Relaxed structures from a DFT study of the reaction O-SiH(NMe2)2* + H2O → O-SiH(NMe2)(OH)* + HNMe2 (co-reactant's ligand exchange; following O-H* + SiH(NMe2)3 → O-SiH(NMe2)2* + HNMe2; the grafted Si is bonded to one O of the surface) on hydroxylated α-Al2O3(0001), with 15.3 bridging OH per nm²

They can include metastable forms, forms that only their symmetry keeps from distorting, and reference structures, such as a clean host or a free molecule. Many lattices were held, and may come from another functional. Learned potentials proposed many of the starting structures, and made any amorphous part.

A slab (49 Al, 2 C, 28 H, 1 N, 85 O and 1 Si atoms), relaxed in r2SCAN+rVV10 with the first 35 atoms held:
166
Lattice="12.5758 0 0 -6.2879 10.891 0 0 0 25" pbc="T T F"
Al 0.001 0 6
Al 8.085 1.556 6
Al 3.594 3.112 6
Al -0.897 4.668 6
Al 7.187 6.224 6
Al 2.696 7.78 6
Al -1.796 9.335 6
O 11.002 0.59 6.137
O 1.299 1.069 6.137
O 3.871 1.453 6.137
O 6.511 2.146 6.137
O 9.383 2.625 6.137
O -0.621 3.009 6.137
O 2.019 3.702 6.137
O 4.892 4.181 6.137
O 7.464 4.565 6.137
O -2.472 5.258 6.137
O 0.401 5.737 6.137
O 2.972 6.121 6.137
O 5.612 6.814 6.137
O -4.091 7.293 6.137
O -1.519 7.677 6.137
O 1.121 8.369 6.137
O 3.994 8.848 6.137
O 6.565 9.233 6.137
O -3.37 9.925 6.137
O -0.498 10.404 6.137
O 2.074 10.789 6.137
Al 5.391 1.038 7.002
Al 0.899 2.594 7.002
Al 8.984 4.149 7.002
Al 4.492 5.705 7.002
Al 0.001 7.261 7.002
Al -4.491 8.817 7.002
Al 3.594 10.373 7.002
Al 2.696 0.519 7.278
Al 10.78 2.076 7.279
Al 6.288 3.631 7.278
Al 1.797 5.187 7.279
Al -2.694 6.742 7.278
Al 5.391 8.299 7.279
Al 0.899 9.855 7.278
O 4.277 0.065 8.278
O 6.789 0.558 8.277
O 9.598 0.931 8.279
O -0.215 1.623 8.277
O 2.297 2.116 8.276
O 5.107 2.487 8.276
O 7.869 3.178 8.278
O 10.381 3.671 8.274
O 0.617 4.046 8.277
O 3.377 4.736 8.281
O 5.888 5.225 8.274
O 8.699 5.599 8.275
O -1.111 6.289 8.278
O 1.399 6.784 8.277
O 4.206 7.154 8.281
O 6.97 7.847 8.276
O -3.094 8.338 8.273
O -0.28 8.711 8.278
O 2.478 9.403 8.278
O 4.991 9.895 8.276
O -4.773 10.268 8.275
Al 0.003 0.001 9.149
Al 3.595 3.11 9.149
Al -0.896 4.667 9.147
Al 7.185 6.222 9.146
Al 2.694 7.781 9.144
Al -1.795 9.331 9.148
Al 8.085 1.555 9.151
Al 5.389 1.036 9.606
Al 0.898 2.597 9.609
Al 8.98 4.149 9.605
Al 4.486 5.704 9.611
Al 0.001 7.262 9.609
Al -4.492 8.818 9.603
Al 3.593 10.376 9.606
O 8.361 0.117 10.466
O 11.188 0.481 10.463
O 1.113 0.965 10.46
O 3.87 1.673 10.457
O 6.698 2.032 10.461
O 9.196 2.519 10.462
O -0.624 3.236 10.453
O 2.204 3.586 10.468
O 4.707 4.072 10.459
O 7.462 4.787 10.459
O -2.286 5.145 10.456
O 0.223 5.642 10.472
O 2.957 6.338 10.475
O 5.803 6.701 10.452
O 8.297 7.186 10.456
O -1.526 7.9 10.451
O 1.313 8.258 10.474
O 3.808 8.742 10.456
O 6.567 9.462 10.454
O -3.185 9.812 10.46
O -0.684 10.294 10.462
Al 2.696 0.513 11.384
Al 10.782 2.078 11.382
Al 6.291 3.627 11.382
Al 1.798 5.17 11.424
Al -2.7 6.739 11.371
Al 5.407 8.307 11.374
Al 0.895 9.854 11.384
Al 12.557 0.03 11.719
Al 8.066 1.576 11.719
Al 3.575 3.117 11.712
Al -0.917 4.69 11.707
Al 7.163 6.243 11.713
Al 2.699 7.784 11.699
Al -1.82 9.353 11.715
O 4.255 7.337 12.514
O -0.275 8.869 12.547
O 6.93 0.441 12.587
H 4.823 0.596 12.64
O 9.607 1.099 12.563
O -0.421 1.553 12.621
O 2.446 1.992 12.6
O 5.118 2.65 12.561
O 7.661 3.096 12.624
O -2.044 3.561 12.604
H 8.417 3.71 12.647
O 0.608 4.242 12.574
O 3.182 4.628 12.621
O 6.039 5.111 12.606
H 3.936 5.242 12.642
O 8.705 5.765 12.557
O -1.326 6.224 12.6
H -0.604 6.875 12.573
O 6.772 7.769 12.616
O -2.95 8.223 12.595
H 7.531 8.379 12.642
O 2.298 9.322 12.629
O 5.14 9.789 12.593
H 3.054 9.941 12.638
O -4.768 10.434 12.56
O -2.22 10.872 12.62
H 0.329 2.175 12.651
O 1.641 6.679 12.717
H 2.83 1.714 13.436
H -1.628 3.271 13.421
H 6.44 4.824 13.431
H 4.472 7.386 13.444
H -2.578 7.945 13.436
H 5.502 9.488 13.43
H 7.22 0.204 13.47
H 9.776 1.352 13.471
H 5.275 2.921 13.466
H 0.673 4.609 13.478
H 8.875 6.022 13.464
H -0.116 8.948 13.492
H -4.599 10.688 13.468
H 1.735 8.801 14.209
Si 1.809 6.675 14.347
H 3.206 6.408 14.76
O 1.347 8.169 14.862
N 0.858 5.475 15.126
H 2.458 4.128 15.264
H -1.183 4.97 15.349
H -0.84 6.7 15.255
H 0.866 3.405 15.523
C -0.469 5.752 15.646
C 1.478 4.298 15.716
H -0.458 5.81 16.744
H 1.597 4.4 16.804
